Computed values

Ni3AuIn4 in Im-3m; r2SCAN; density of states within about 0.2 eV of the Fermi energy: 0.361 states/eV per atom
Y2PtO2 in I4/mmm; PBEsol (remark: doubtful); density of states within about 0.2 eV of the Fermi energy: 0.007 states/eV per atom
NbRuC in P3m1; HSE06; density of states within about 0.2 eV of the Fermi energy: 0.580 states/eV per atom; mean Fermi velocity ⟨vF⟩: 4.814 10⁵ m/s
Hf2Sb in I4/mmm; PBEsol; density of states within about 0.2 eV of the Fermi energy: 0.820 states/eV per atom; mean Fermi velocity ⟨vF⟩: 3.365 10⁵ m/s; Drude plasma energy ħω_p averaged over directions: 3.927 eV; intraband plasma frequency ωp (E ∥ ab): 3.488 eV; ħω_p,c: 4.683 eV; orientationally averaged ρλ figure of merit: 13.35 10⁻¹⁶ Ω m²
L1₂-ordered Pd3Ag, -2.25% isotropic strain within the (001) plane; LAK; density of states within about 0.2 eV of the Fermi energy: 0.958 states/eV per atom
SnGe2C in R3m, -2% isotropic strain within the (0001) plane; r2SCAN+SOC; density of states within about 0.2 eV of the Fermi energy: 0.052 states/eV per atom
MoIr3 in P63/mmc; LDA (remark: doubtful); density of states within about 0.2 eV of the Fermi energy: 0.665 states/eV per atom
NbCu3 in Pm-3m; r2SCAN+SOC; density of states within about 0.2 eV of the Fermi energy: 1.607 states/eV per atom